Computed values

At the MACE-MPA-0 (machine-learned potential) level, BiCrO3 (P4mm) (remark: not the ground state) shows a softest optical mode frequency at q = 0 (negative if unstable) of -117.9 cm⁻¹.

According to LDA, ordered Hg0.5Mg0.5Se0.5Te0.5 (Pmm2, No. 25) has a softest optical mode frequency at q = 0 (negative if unstable) of 24.91 cm⁻¹.

At the GGA-PBEsol level, cubic Ag2O (Pn-3m, No. 224) (-1.6% biaxial strain in the (001) plane) shows a softest optical mode frequency at q = 0 (negative if unstable) of 41.20 cm⁻¹.

According to PET-OMat-S (machine-learned potential), In3P2Sb (P3m1, No. 156) has a softest optical mode frequency at q = 0 (negative if unstable) of 37.98 cm⁻¹.

According to GGA-PBE, ordered In1.5Ga0.5S3 (R3, No. 146) has a softest optical mode frequency at q = 0 (negative if unstable) of 58.22 cm⁻¹.

At the GGA-PBE level, WC-type NbN (P-6m2, No. 187) (-3.6% biaxial strain in the (10-10) plane, other dimensions held) shows a softest optical mode frequency at q = 0 (negative if unstable) of 574.8 cm⁻¹.

According to GGA-PBEsol, Ga2AlP3 (I-4m2) (+0.75% biaxial strain in the (001) plane) has a softest optical mode frequency at q = 0 (negative if unstable) of 97.60 cm⁻¹.

According to PET-OMat-S+D3(BJ) (machine-learned potential), Se (P3121, No. 152) (-3% biaxial strain in the (0001) plane) has a softest optical mode frequency at q = 0 (negative if unstable) of 116.9 cm⁻¹.

According to PET-OMat-S (machine-learned potential), SbBP2 (R3m) has a softest optical mode frequency at q = 0 (negative if unstable) of 89.09 cm⁻¹.

According to GGA-PBEsol, ScTaC2 (R-3m, No. 166) (+1.6% biaxial strain in the (0001) plane) has a softest optical mode frequency at q = 0 (negative if unstable) of 185.8 cm⁻¹.

According to GGA-PBE, α-GeTe (R3m) (-1.6% biaxial strain in the (10-10) plane) has a softest optical mode frequency at q = 0 (negative if unstable) of 94.84 cm⁻¹.

According to PET-MAD-S 1.6+D3(BJ) (machine-learned potential), InYN2 (R3m) has a softest optical mode frequency at q = 0 (negative if unstable) of 82.29 cm⁻¹.

At the LDA level, half-Heusler NbFeSb shows a softest optical mode frequency at q = 0 (negative if unstable) of 216.4 cm⁻¹.

At the PET-OMat-S (machine-learned potential) level, CaPbCrNbO6 (F-43m, No. 216) shows a softest optical mode frequency at q = 0 (negative if unstable) of -169.6 cm⁻¹.

According to LDA, Li2TiMoO6 (R-3) (on the lattice of Li2HfMoO6) has a softest optical mode frequency at q = 0 (negative if unstable) of -237.3 cm⁻¹ and an average electronic part of the relative permittivity of 8.293.

According to GGA-PBEsol, ordered ZnS0.5Te0.5 (P3m1, No. 156) has a softest optical mode frequency at q = 0 (negative if unstable) of 48.61 cm⁻¹.

According to PET-OMAD-S (machine-learned potential), HfZr3C3N (R3m, No. 160) has a softest optical mode frequency at q = 0 (negative if unstable) of 111.2 cm⁻¹.

According to GGA-PBE, 4H-ZnS (P63mc, No. 186) (started as P63mc (form 2)) has a softest optical mode frequency at q = 0 (negative if unstable) of 53.79 cm⁻¹, an average electronic part of the relative permittivity of 5.884, a directionally averaged long-wavelength refractive index of 2.426 and an optical birefringence (extraordinary minus ordinary) of 0.011. Experiment gives ZnS (cubic) a refractive index of 2.368 (wavelength not clearly stated). Experiment gives ZnS (phase not stated) an electronic permittivity of 5.105. Experiment gives ZnS (wurtzite, P63mc) a size of the birefringence of 0.004 (single crystal, at 1400 nm).

At the MACE-MPA-0 (machine-learned potential) level, BiSbO2S2 (Cmmm, No. 65) shows a softest optical mode frequency at q = 0 (negative if unstable) of -50.22 cm⁻¹.

According to MACE-MPA-0 (machine-learned potential), K2SnBr6 (Fm-3m, No. 225) (at 2 GPa) has a softest optical mode frequency at q = 0 (negative if unstable) of -29.64 cm⁻¹.

According to GGA-PBEsol, KLaZr2O6 (Amm2, No. 38) has a softest optical mode frequency at q = 0 (negative if unstable) of -31.67 cm⁻¹.

At the PBEsol+D3 level, wurtzite GaAs (P63mc) (+2% biaxial strain in the (10-10) plane, other dimensions held) shows a softest optical mode frequency at q = 0 (negative if unstable) of 56.20 cm⁻¹.

At the PET-OMat-S (machine-learned potential) level, ordered Sn0.2Ge0.8Se0.4Te0.6 (I4mm, No. 107) shows a softest optical mode frequency at q = 0 (negative if unstable) of -101.2 cm⁻¹.

At the MACE-MPA-0 (machine-learned potential) level, HfZr4AlN6 (Pm) shows a softest optical mode frequency at q = 0 (negative if unstable) of 98.79 cm⁻¹.